r2SCAN on HSE06 geometries predicts that O in an interstitial position complexed with H in an interstitial position ($\mathrm{O_{i}}$–$\mathrm{H_{i}}$) in zincblende SiGe [F$\bar{4}$3m, No. 216] (an ordered alloy, charge 0, spin 1/2, about Cs symmetry, nucleus: Si with 4 Ge at 2.40 Å, 5.98 Å from the atom with the most spin) (remark: this charge is never the stable one) has a net unpaired spin inside the atomic Voronoi polyhedron of 0.027 electrons.
PBEsol on HSE06 geometries gives an O monovacancy complexed with F incorporated on the O sublattice (VO–FO) in α-quartz SiO$_2$ [P3$_2$21, No. 154] (charge 0, spin 1/2, about C1 symmetry, nucleus: Si with 3 O at 1.62 to 1.63 Å and 1 Si at 2.40 Å, 2.4 Å from the atom with the most spin) a net unpaired spin inside the atomic Voronoi polyhedron of 0.110 electrons.
HSE predicts that a B monovacancy (VB) in cubic BN (charge 0, spin 3/2, about Td symmetry, nucleus: B with 4 N at 1.52 to 1.58 Å, 1.52 Å from the atom with the most spin, mean of 12 alike) has a net unpaired spin inside the atomic Voronoi polyhedron of -0.005 electrons, a site-projected net spin of s character (PAW sphere) of -0.004 electrons and a p contribution to the site's PAW-sphere spin magnetisation of -0.010 electrons.
r2SCAN on HSE06 geometries predicts that substitutional Mn (MnSi) in diamond cubic Si (charge 0, spin 3/2, about C3v symmetry, nucleus: Si with 4 Si at 2.35 to 2.37 Å, 3.84 Å from the atom with the most spin, mean of 6 alike) (remark: may be spin-contaminated) has a net unpaired spin inside the atomic Voronoi polyhedron of -0.012 electrons.